GGA-PBEsol run on MnCu2Al Heusler alloy in Fm-3m, (110) surface, 6.2 Å film finished: work function = 4.59 eV
GGA-PBEsol run on CoNi4Cu5 in C2/m, (100) surface, 6.2 Å film finished: work function = 4.66 eV
GGA-PBEsol run on Ti2NbAl3 in P-3m1, (11-20) surface, 6.8 Å film finished: work function = 4.39 eV
r2SCAN+rVV10 run on Ni3AgSn3 in Cm, (010) surface, 10.2 Å film finished: work function = 4.58 eV
BEEF-vdW run on FeCoPt2 in I4/mmm, (100) surface, 5.7 Å film finished: work function = 5.16 eV
r²SCAN run on Ba2Pt, slab model of the (11-20) surface, about 9 Å thick, with Cu for the outermost Pt finished: work function = 2.43 eV
r²SCAN run on Pt4Pd4Bi in I4/mmm, (100) surface, 12.7 Å film finished: work function = 4.74 eV
r²SCAN run on Ir3Ni in I4/mmm, (100) surface, 7.5 Å film finished: work function = 5.47 eV
rev-vdW-DF2 run on Ba2Y2Bi2S in I4/mmm, (100) surface, 5.2 Å film finished: work function = 2.50 eV
WC run on Hf3Mn2Ag in P4/mmm, (110) surface, 4.4 Å film finished: work function = 3.50 eV
HSE run on Zr2ZnIn, (100) film, about 11 Å thick ({110} on the underlying tetragonal axes) finished: work function = 3.92 eV
LDA run on TiIrCuAl in F-43m, (110) surface, 10.7 Å film finished: work function = 4.58 eV